DFT results

Mn2PdPt9 (P4/mmm) / r2SCAN / elastic stiffness constant C11 314 GPa / elastic stiffness constant C12 194 GPa / elastic stiffness constant C13 191 GPa / elastic stiffness constant C33 318 GPa / elastic stiffness constant C44 102 GPa / elastic stiffness constant C66 107 GPa
CrMn6P4 (P-6m2) / r2SCAN / Re εr at 633 nm wavelength 4.8 / imaginary part of the dielectric constant at a wavelength of 633 nm 20
C5H5N3O4 (P21/c, No. 14) / r2SCAN+rVV10 / nearest-neighbour H–N distance 1.03 Å / nearest-neighbour C–H distance 1.08 Å / nearest-neighbour C–O distance 1.22 Å / nearest-neighbour O–N distance 1.23 Å / nearest-neighbour C–N distance 1.33 Å / minimum C–C interatomic distance 1.37 Å
Mg-Zr-Ir compound MgZr3Ir4 (R-3m, No. 166) / r2SCAN / ε2 at 0.5 eV excluding the intraband (Drude) term 54 / ε2 at 0.75 eV excluding the intraband (Drude) term 27 / ε2 at 1 eV excluding the intraband (Drude) term 21 / ε2 at 1.25 eV excluding the intraband (Drude) term 19 / ε2 at 1.5 eV excluding the intraband (Drude) term 18 / ε2 at 2 eV excluding the intraband (Drude) term 13
double perovskite Bi2FeCrO6 / r2SCAN+U shifted to the HSE06 gap / RI (long-wavelength limit) 2.49 / optical permittivity ε_opt 6.20 / n(589 nm) 2.65 / zero-frequency electronic birefringence Δn(0) 0.077 / birefringence value (Δn) at λ = 589 nm 0.106 / direct-transition absorption onset at α = 1 × 10⁴ cm⁻¹ 2.77 eV
C6H17NO2P2 (P-1, No. 2) / HSE06 / calculated band-gap energy 6.19 eV
Li4IBrCl2 (Pmn21, No. 31) / r2SCAN+rVV10 / electron band mass 0.45 m_e
Sr-Pd-Au-Sn compound Sr3Pd2Au2Sn4 (Immm, No. 71) / r2SCAN / Sn 5p orbital occupancy per atom 3.3 / tin 5p band centre (filled states only, Fermi level at zero) -2.51 eV